First-principles data

At the the Bethe-Salpeter equation (on r2SCAN's bands) level, TlSnF3 [Amm2, No. 38] shows a S1 exciton binding energy (BSE) of 0.471 eV, a splitting between the lowest singlet and the lowest bright exciton of 0.000 meV, a total oscillator strength of the first bright excitonic transition of 0.18 per nm³ and a polarization-maximized oscillator strength of the lowest bright excitonic transition of 0.6 per nm³.

At the the Bethe-Salpeter equation (on r2SCAN's bands) level, GaPH2Cl2 [Imm2, No. 44] shows a S1 exciton binding energy (BSE) of 0.964 eV, a splitting between the lowest singlet and the lowest bright exciton of 0.000 meV, a total oscillator strength of the first bright excitonic transition of 4.54 per nm³, a polarization-maximized oscillator strength of the lowest bright excitonic transition of 13.6 per nm³ and a ΔEST of 240.9 meV.

According to the Bethe-Salpeter equation (on r2SCAN's bands), BPO3F2 [Cc, No. 9] (gap: G0W0) has a S1 exciton binding energy (BSE) of 1.559 eV, a splitting between the lowest singlet and the lowest bright exciton of 502 meV, an energy spacing from the lowest singlet exciton (S1) to the first nondark one of 0.000 meV, a total oscillator strength of the first bright excitonic transition of 0.11 per nm³, a polarization-maximized oscillator strength of the lowest bright excitonic transition of 0.3 per nm³ and a ΔEST of 418.7 meV.

According to the Bethe-Salpeter equation (on r2SCAN's bands), sodium tetrachloropalladate (Na2PdCl4) [Cmmm, No. 65] has a S1 exciton binding energy (BSE) of 1.419 eV, a splitting between the lowest singlet and the lowest bright exciton of 992 meV and a ΔEST of 551.7 meV.

At the the Bethe-Salpeter equation (on r2SCAN's bands) level, K4OBr2 [C2/m, No. 12] shows a S1 exciton binding energy (BSE) of 0.798 eV, a splitting between the lowest singlet and the lowest bright exciton of 0.000 meV, a total oscillator strength of the first bright excitonic transition of 0.21 per nm³, a polarization-maximized oscillator strength of the lowest bright excitonic transition of 0.6 per nm³ and a ΔEST of 62.8 meV.

At the the Bethe-Salpeter equation (on r2SCAN's bands) level, AgNbO2F2 [Pc] shows a S1 exciton binding energy (BSE) of 0.987 eV, an energy spacing from the lowest singlet exciton (S1) to the first nondark one of 0.000 meV and a ΔEST of 111.8 meV.

According to the Bethe-Salpeter equation (on r2SCAN's bands), RhNbO4 [I4_1md, No. 109] (gap: G0W0) has a S1 exciton binding energy (BSE) of 0.251 eV, an energy spacing from the lowest singlet exciton (S1) to the first nondark one of 143 meV and a ΔEST of 192.8 meV.

According to the Bethe-Salpeter equation (on r2SCAN's bands), Ruddlesden-Popper Ba2ZrO4 has a S1 exciton binding energy (BSE) of 0.457 eV, a splitting between the lowest singlet and the lowest bright exciton of 228 meV, an energy spacing from the lowest singlet exciton (S1) to the first nondark one of 95 meV, a total oscillator strength of the first bright excitonic transition of 0.85 per nm³, a polarization-maximized oscillator strength of the lowest bright excitonic transition of 1.3 per nm³ and a ΔEST of 6.6 meV.

At the the Bethe-Salpeter equation (on r2SCAN's bands) level, KTaSeF4 [Cmc2_1, No. 36] shows a S1 exciton binding energy (BSE) of 2.421 eV, an energy spacing from the lowest singlet exciton (S1) to the first nondark one of 284 meV and a ΔEST of 544.8 meV.

At the the Bethe-Salpeter equation (on r2SCAN's bands) level, SrGe2S5 [Fd-3m] (gap: HSE06) shows a S1 exciton binding energy (BSE) of 0.507 eV, a splitting between the lowest singlet and the lowest bright exciton of 395 meV, an energy spacing from the lowest singlet exciton (S1) to the first nondark one of 395 meV, a total oscillator strength of the first bright excitonic transition of 0.35 per nm³, a polarization-maximized oscillator strength of the lowest bright excitonic transition of 0.4 per nm³ and a ΔEST of 151.9 meV.

According to the Bethe-Salpeter equation (on r2SCAN's bands), strontium metavanadate (SrV2O6) [C2/m, No. 12] (gap: HSE06) has a S1 exciton binding energy (BSE) of 2.188 eV, a splitting between the lowest singlet and the lowest bright exciton of 412 meV, an energy spacing from the lowest singlet exciton (S1) to the first nondark one of 7 meV, a total oscillator strength of the first bright excitonic transition of 0.13 per nm³, a polarization-maximized oscillator strength of the lowest bright excitonic transition of 0.4 per nm³ and a ΔEST of 170.2 meV.

At the the Bethe-Salpeter equation (on r2SCAN's bands) level, Na3SeF [Pm-3m, No. 221] shows a S1 exciton binding energy (BSE) of 0.398 eV, a splitting between the lowest singlet and the lowest bright exciton of 0.000 meV, a total oscillator strength of the first bright excitonic transition of 3.97 per nm³, a polarization-maximized oscillator strength of the lowest bright excitonic transition of 4.0 per nm³ and a ΔEST of 87.0 meV.

At the the Bethe-Salpeter equation (on r2SCAN's bands) level, alpha-zinc chloride shows a S1 exciton binding energy (BSE) of 0.761 eV, a splitting between the lowest singlet and the lowest bright exciton of 0.000 meV, an energy spacing from the lowest singlet exciton (S1) to the first nondark one of 0.000 meV, a total oscillator strength of the first bright excitonic transition of 2.98 per nm³, a polarization-maximized oscillator strength of the lowest bright excitonic transition of 8.9 per nm³ and a ΔEST of 199.1 meV.

At the the Bethe-Salpeter equation (on r2SCAN's bands) level, KLi2TaS4 [I-42m, No. 121] shows a S1 exciton binding energy (BSE) of 0.969 eV, a splitting between the lowest singlet and the lowest bright exciton of 0.000 meV, an energy spacing from the lowest singlet exciton (S1) to the first nondark one of 0.000 meV, a total oscillator strength of the first bright excitonic transition of 0.18 per nm³, a polarization-maximized oscillator strength of the lowest bright excitonic transition of 0.3 per nm³ and a ΔEST of 169.1 meV.

At the the Bethe-Salpeter equation (on r2SCAN's bands) level, rubidium tetrachlorogallate (RbGaCl4) [Pnma, No. 62] (gap: G0W0) shows a S1 exciton binding energy (BSE) of 1.622 eV, a splitting between the lowest singlet and the lowest bright exciton of 294 meV, an energy spacing from the lowest singlet exciton (S1) to the first nondark one of 0.000 meV, a total oscillator strength of the first bright excitonic transition of 0.93 per nm³, a polarization-maximized oscillator strength of the lowest bright excitonic transition of 2.8 per nm³ and a ΔEST of 347.6 meV.

At the the Bethe-Salpeter equation (on r2SCAN's bands) level, triclinic MoO3·H2O shows a S1 exciton binding energy (BSE) of 2.017 eV, a splitting between the lowest singlet and the lowest bright exciton of 981 meV, an energy spacing from the lowest singlet exciton (S1) to the first nondark one of 102 meV and a ΔEST of 277.9 meV.

According to the Bethe-Salpeter equation (on r2SCAN's bands), KPS3 [R3c, No. 161] has a S1 exciton binding energy (BSE) of 1.217 eV, an energy spacing from the lowest singlet exciton (S1) to the first nondark one of 1025 meV and a ΔEST of 239.2 meV.

At the the Bethe-Salpeter equation (on r2SCAN's bands) level, ordered BaZr0.5Ti0.5O3 [Fm-3m, No. 225] shows a S1 exciton binding energy (BSE) of 0.523 eV, a splitting between the lowest singlet and the lowest bright exciton of 397 meV, a total oscillator strength of the first bright excitonic transition of 2.30 per nm³ and a ΔEST of 49.9 meV.

At the the Bethe-Salpeter equation (on r2SCAN's bands) level, CsBrCl4 [C2/m, No. 12] (gap: HSE06) shows a S1 exciton binding energy (BSE) of 1.925 eV, a splitting between the lowest singlet and the lowest bright exciton of 1116 meV, an energy spacing from the lowest singlet exciton (S1) to the first nondark one of 71 meV, a total oscillator strength of the first bright excitonic transition of 5.74 per nm³, a polarization-maximized oscillator strength of the lowest bright excitonic transition of 17.2 per nm³ and a ΔEST of 820.6 meV.

According to the Bethe-Salpeter equation (on r2SCAN's bands), stannous fluoride (SnF2) [C2/c, No. 15] has a S1 exciton binding energy (BSE) of 0.600 eV, a splitting between the lowest singlet and the lowest bright exciton of 0.000 meV, an energy spacing from the lowest singlet exciton (S1) to the first nondark one of 0.000 meV, a total oscillator strength of the first bright excitonic transition of 6.05 per nm³, a polarization-maximized oscillator strength of the lowest bright excitonic transition of 18.1 per nm³ and a ΔEST of 928.3 meV.

According to the Bethe-Salpeter equation (on r2SCAN's bands), ZrSeCl3 [P2/c, No. 13] has a S1 exciton binding energy (BSE) of 1.297 eV and a ΔEST of 241.4 meV.

At the the Bethe-Salpeter equation (on r2SCAN's bands) level, CsSrH3 [Pm-3m, No. 221] shows a S1 exciton binding energy (BSE) of 0.645 eV, a splitting between the lowest singlet and the lowest bright exciton of 36 meV, a total oscillator strength of the first bright excitonic transition of 5.48 per nm³, a polarization-maximized oscillator strength of the lowest bright excitonic transition of 5.5 per nm³ and a ΔEST of 368.4 meV.

At the the Bethe-Salpeter equation (on r2SCAN's bands) level, BaPb2BrF5 [P4/mmm, No. 123] shows a S1 exciton binding energy (BSE) of 0.343 eV, a splitting between the lowest singlet and the lowest bright exciton of 0.000 meV, a total oscillator strength of the first bright excitonic transition of 0.34 per nm³ and a polarization-maximized oscillator strength of the lowest bright excitonic transition of 1.0 per nm³.

At the the Bethe-Salpeter equation (on r2SCAN's bands) level, Sr2NbO3N [Cmc2_1, No. 36] shows a S1 exciton binding energy (BSE) of 0.356 eV, a splitting between the lowest singlet and the lowest bright exciton of 0.000 meV, an energy spacing from the lowest singlet exciton (S1) to the first nondark one of 0.000 meV, a total oscillator strength of the first bright excitonic transition of 0.75 per nm³, a polarization-maximized oscillator strength of the lowest bright excitonic transition of 2.3 per nm³ and a ΔEST of 103.7 meV.

At the the Bethe-Salpeter equation (on r2SCAN's bands) level, K2TiSe2S [C2/c, No. 15] shows a S1 exciton binding energy (BSE) of 0.597 eV, a splitting between the lowest singlet and the lowest bright exciton of 0.000 meV, an energy spacing from the lowest singlet exciton (S1) to the first nondark one of 0.000 meV and a ΔEST of 84.2 meV.

At the the Bethe-Salpeter equation (on r2SCAN's bands) level, cesium metaarsenite (CsAsO2) [Ama2, No. 40] (gap: G0W0) shows a S1 exciton binding energy (BSE) of 1.799 eV, a splitting between the lowest singlet and the lowest bright exciton of 0.000 meV, a total oscillator strength of the first bright excitonic transition of 1.43 per nm³, a polarization-maximized oscillator strength of the lowest bright excitonic transition of 4.3 per nm³ and a ΔEST of 644.6 meV.

According to the Bethe-Salpeter equation (on r2SCAN's bands), scandium carbodiimide (Sc2(CN2)3) [C2/m, No. 12] (gap: HSE06) has a S1 exciton binding energy (BSE) of 0.858 eV, a splitting between the lowest singlet and the lowest bright exciton of 0.000 meV, a total oscillator strength of the first bright excitonic transition of 1.58 per nm³, a polarization-maximized oscillator strength of the lowest bright excitonic transition of 4.7 per nm³ and a ΔEST of 213.2 meV.

At the the Bethe-Salpeter equation (on r2SCAN's bands) level, Sc3RhO6 [R3] shows a S1 exciton binding energy (BSE) of 1.447 eV, an energy difference ΔE between the lowest bright exciton and the lowest singlet state of 1164 meV, a total oscillator strength of the first bright excitonic transition of 0.11 per nm³, a polarization-maximized oscillator strength of the lowest bright excitonic transition of 0.2 per nm³ and a ΔEST of 455.8 meV.

According to the Bethe-Salpeter equation (on r2SCAN's bands), rubidium oxide (Rb2O) [Pnma, No. 62] has a S1 exciton binding energy (BSE) of 0.442 eV, a splitting between the lowest singlet and the lowest bright exciton of 249 meV and an energy spacing from the lowest singlet exciton (S1) to the first nondark one of 249 meV.

At the the Bethe-Salpeter equation (on r2SCAN's bands) level, CdBrF [R-3m, No. 166] shows a S1 exciton binding energy (BSE) of 0.368 eV.

At the the Bethe-Salpeter equation (on r2SCAN's bands) level, Hg2AlSBr2 [P-1, No. 2] shows a S1 exciton binding energy (BSE) of 0.315 eV, a splitting between the lowest singlet and the lowest bright exciton of 0.000 meV, an energy spacing from the lowest singlet exciton (S1) to the first nondark one of 0.000 meV and a ΔEST of 486.1 meV.

At the the Bethe-Salpeter equation (on r2SCAN's bands) level, SnP2S6 [R3, No. 146] shows a S1 exciton binding energy (BSE) of 0.384 eV and a ΔEST of 71.9 meV.